DFT results

TmAl3C3 in P6_3/mmc / derived from HSE06 under pressure (with r2SCAN's cells and pressures) (remark: 4f levels left out) / absolute value of dE_g/d ln V in HSE06 1.65 eV